Pd-Ag-Zn compound Pd<sub>4</sub>AgZn<sub>5</sub> in P4/mmm, no. 123, magnesium incorporated on the silver sublattice, 1 out of 4 by r2SCAN meta-GGA (remark: doubtful: it includes the strain energy of another functional's geometry) => substitution energy -0.09 eV
RbLiPdF6 in P312, neutral H interstitial, 27-atom cell, from the pure elements by optB86b-vdW (remark: doubtful: it includes the strain energy of another functional's geometry) => defect formation energy -0.43 eV
Ti3CoZn2 in P4/mmm, Ni substituting for Co, 1 in 4 by MS-PBEl (remark: doubtful: the cells may be in different spin or electronic states, so their differences needn't come from the stated change) => density of states within about 0.4 eV of the Fermi level 0.634 states/eV per atom, net spin moment of the cell 6.678 μB
MoVS<sub>3</sub>Se in Pm, no. 6, free-standing 2D crystal, 1 monolayer by HSE06+D3(BJ) => density of states within about 0.2 eV of the Fermi level 0.327 states/eV per atom
zirconium tin sulfide (ZrSnS<sub>4</sub>) in Imma, no. 74, (110) facet, 10.3 Å thick by HSE03 => theoretical band gap 1.77 eV
Hf-Cr-Al compound Hf<sub>2</sub>Cr<sub>3</sub>Al in R-3m, no. 166, zinc incorporated on the aluminum sublattice, 1 out of 4 by SOGGA => density of states within about 0.4 eV of the Fermi level 1.085 states/eV per atom
yttrium bismuth vanadium oxide (YBiV<sub>2</sub>O<sub>8</sub>) in I-4m2, no. 119, hydrogen incorporated on the oxygen sublattice (site 2 of 2), 4.17% H doping by r2SCAN+D3(BJ) => net spin moment of the cell 1 μB
hafnium zirconium cobalt silicide (Hf<sub>3</sub>Zr<sub>3</sub>Co<sub>4</sub>Si<sub>6</sub>) in Amm2, no. 38, ruthenium incorporated on the cobalt sublattice (site 2 of 2), 1 out of 12 by r2SCAN meta-GGA => substitution energy -0.28 eV
Ir-Ni compound Ir<sub>4</sub>Ni in R-3m, no. 166 by DFT-LDA => density of states within about 0.4 eV of the Fermi level 1.179 states/eV per atom
orthorhombic CoSe2 in Pnnm by HSE06 hybrid DFT (remark: doubtful: it includes the strain energy of another functional's geometry) => energy of formation -0.19 eV per atom [experiment: CoSe2 (Pa-3): formation enthalpy = -92.5 kJ/mol (298.15 K, from cell measurements at 343 to 431 K, electrochemical cell)]
W<sub>3</sub>S<sub>4</sub>Te<sub>2</sub> in Cm, no. 8, free-standing 2D crystal, 2L by rVV10 (remark: doubtful) => electron affinity 3.33 eV
La<sub>2</sub>Pd<sub>4</sub>Sb<sub>3</sub>As in P-4m2, no. 115, neutral palladium on the antimony site (5-fold site), 30-atom supercell, referenced to the pure elements by r2SCAN meta-GGA => defect formation energy 2.28 eV
Pb<sub>4</sub>Sn<sub>4</sub>S<sub>7</sub>Se in Pm, no. 6, antimony incorporated on the tin sublattice (site 1 of 4), 1 out of 8 by optB86b-vdW => theoretical gap between filled and empty levels 0.000 eV
NaHF<sub>2</sub> (sodium bifluoride) in Pnnm, no. 58, (001) facet, 6.9 Å thick by SCAN+rVV10 => ionization potential 8.73 eV
Mo<sub>2</sub>SSe<sub>2</sub>Te in Cm, no. 8, free-standing 2D crystal, 1 monolayer by HSE06+D3 => cleavage energy 0.37 J/m²
CoNi5 in Cmmm, Au substituting for Ni (site 2 of 3), 1 in 30 by GAM => density of states within about 0.4 eV of the Fermi level 1.343 states/eV per atom, spin polarisation near the Fermi level -79.38 %, net spin moment of the cell 30.95 μB, largest spin moment on one atom 1.946 μB
In<sub>5</sub>P<sub>4</sub>Sb(100) in Imm2, no. 44, 8.5 Å thick by HSE06 hybrid DFT => theoretical band gap 1.82 eV
ZnCd<sub>3</sub>Ge<sub>2</sub>Pb<sub>2</sub>As<sub>8</sub> in C2, no. 5 by r2SCAN meta-GGA => density of states within about 0.4 eV of the Fermi level 0.178 states/eV per atom, energy of mixing from Zn2GePbAs4 and Cd2GePbAs4 in the I-42m structure 4.206 meV/atom
Cs<sub>2</sub>NaLaBr<sub>4</sub>Cl<sub>2</sub> in I4/mmm, no. 139 by PBEsol+D3(BJ) => mean electron mass 1.12 electron masses
copper hafnium phosphide (CuHfP<sub>2</sub>) in P4/nmm, no. 129, cobalt incorporated on the copper sublattice, 1 out of 8 by r2SCAN+rVV10 => substitution energy -0.47 eV
cesium thallium titanium chloride (Cs<sub>2</sub>TlTiCl<sub>6</sub>) in R-3, no. 148, neutral native thallium interstitial, 30-atom simulation cell by r2SCAN50 => theoretical gap between filled and empty levels 3.726 eV, net spin moment of the cell 4 μB, largest spin moment on one atom 1.667 μB
CsBr2 in I4/mmm by WC => volume 42.0 Å³ per atom
Ni-Ru compound NiRu<sub>7</sub> in P-6m2, no. 187 by MACE-MPA-0 (machine-learned potential) => transverse speed of sound in a polycrystal 3.846 km/s, elastic Debye temperature 535.0 K
MgZrNi2, (010) film, about 10 Å thick (on the ordered crystal's own axes), with In for the outermost Mg by HSE12s => theoretical band gap 0.00 eV
ScPdNi2 in P4/mmm, neutral Pd vacancy, 32-atom cell, from the pure elements by GGA-PBEsol => defect formation energy 2.30 eV
titanium chromium telluride (TiCr<sub>3</sub>Te<sub>8</sub>) in R-3m, no. 166, free-standing 2D crystal, 1 monolayer by DFT-LDA => net moment 0.62 μB per atom
Ti2Sn3SSe9 in Cm by rVV10 => energy of formation -0.59 eV per atom
Mg-Ir-Pd-In compound Mg<sub>3</sub>Ir<sub>2</sub>PdIn<sub>3</sub>, thin (10-10)-oriented layer, roughly 13 angstroms thick, using the ordered phase's crystallographic axes, outermost indium atoms replaced by mercury by optB86b-vdW => work function 4.34 eV
zinc blende beryllium oxide(110), 5.4 Å thick by HISS (remark: doubtful: it includes the strain energy of another functional's geometry) => surface energy 1.59 J/m²
SrAl6 in P4/mmm by optB88-vdW => density of states within about 0.4 eV of the Fermi level 0.308 states/eV per atom
zirconium palladium germanide (ZrPdGe) in P2<sub>1</sub>/m, no. 11, neutral vacancy on the zirconium sublattice (next to 5 Ge, 6 Pd and 4 Zr), 36-atom supercell, referenced to the pure elements by HSE06 hybrid DFT (remark: doubtful: it includes the strain energy of another functional's geometry) => defect formation energy 3.67 eV
Sr-Ca-Mg compound SrCa<sub>4</sub>Mg in P4/mmm, no. 123, (110) facet, 8.5 Å thick by r2SCAN+SOC (remark: doubtful: it includes the strain energy of another functional's geometry) => surface energy 0.50 J/m²